Simulation summary

[r2SCAN] intermetallic MgSc2Hf (P4/mmm), (110) face, 11.3 Å thick layer: avg. NN distance r_NN = 3.070 Å, separation of the film's two opposite outermost atomic planes = 9.141 Å, shortest nearest-neighbor distance = 2.937 Å
[PBEsol] intermetallic ScPdIn2, slab model of the (001) surface, ~11 Å thick, indexed on the ordered crystal's axes, outermost In replaced by Sn: avg. NN distance r_NN = 2.757 Å, thickness t measured between outermost atomic centres = 10.04 Å, distance from a substituted site to the nearest host atom in the film = 2.720 Å